Simulation summary

compound; space group; method; result
Ta2Sr4O9; P21/c; DFT (r2SCAN); "density ρ 6.60 g/cm³; E_compound − E_competing phases -7 meV/atom; E_coh 6.52 eV per atom"
OsK2F6; P-3m1; DFT (r2SCAN); cell volume per atom 14.7 A^3/atom